First-principles data

According to HISS, Au on Si's site next to interstitial Li in diamond cubic Si (space group Fd-3m) (net spin 2 μB at charge 0 and 1 μB at charge -1) (remark: the spin is unsure; such values missed their lab check) has an Eem for electron capture at q = 0 (vertical, if radiative) of 0.39 eV, a Franck-Condon photoionization energy for electron release from charge -1 of 0.63 eV, a vertical luminescence energy for valence-band hole capture, initial defect charge -1 of 0.79 eV and a Franck-Condon photoionization energy for hole release from charge 0 of 1.03 eV.
According to HISS, a complex of the oxygen vacancy and titanium replacing gallium in β-gallium oxide (CN(Ga site) = 6 O at 2.00 Å on average, CN(O site) = 4 Ga at 2.01 Å on average, total moment 1 μ_B in the +2 charge state and 0 μ_B in the +1 charge state, using the metastable structure of the +1 charge state) (remark: one charge is never the lowest (negative U); it has rearranged away from the named sites; the pair isn't bound at some charges; the host also self-traps holes; such values missed their lab check) has a vertical luminescence energy for valence-band hole capture, initial defect charge +1 of 1.87 eV.
At the HISS level, a complex of the oxygen vacancy and the oxygen vacancy in m-hafnium oxide (O sites with 4 Hf ligands, mean bond length 2.20 Å, and 4 Hf ligands, mean bond length 2.20 Å, net spin moment 1 μB when the charge is -1 and 0 μB when it is -2) (remark: the spin is unsure; the host also self-traps holes; such values missed their lab check) shows a vertical luminescence energy for valence-band hole capture, initial defect charge -2 of 5.39 eV.